crystal	space group	case	functional	result
(110) orthorhombic Ir2Ni5Ga surface	Fmmm	slab thickness = 8.3 Å	DFT-r2SCAN	work function 5.2 eV
monoclinic CdHg2S3	Cm	neutral point defect Hg_{S} (next to 1 Cd and 3 Hg), simulation box of 30 atoms	DFT-PBEsol	mean outward displacement of first-shell atoms from the defect site 0.277 Å; largest displacement magnitude among host-lattice atoms 0.447 Å
tetragonal YC2	I4/mmm	S substituting for C, 3.12% S	r²SCAN+SOC	density of states N(E) averaged over approximately EF ± 0.4 eV 0.252 states/eV per atom
monoclinic GaAlNP	Cm	neutral point defect Vac_{P} (site 3 of 3), pure-element reservoirs, 36-atom supercell	r²SCAN+rVV10	formation energy 3.0 eV
cubic Cr4CoGaS8	F-43m	-	HSE12s	largest atomic spin magnetic moment 3.226 μ_B
(11-20) rhombohedral ScZrP2 surface	R-3m	slab thickness = 7.4 Å	DFT-r2SCAN	surface energy γ 1.7 J/m^2
Sr3Cu2Zn2As4	P-3m1	Hg substituting for Cu, 1 in 6	DFT-r2SCAN	density of states N(E) averaged over approximately EF ± 0.4 eV 0.147 states/eV per atom
rhombohedral Na2AgTlF6	R3	neutral point defect Vac_{Tl}, simulation box of 40 atoms	SCAN	theoretical gap between the highest occupied and lowest unoccupied levels 0.585 eV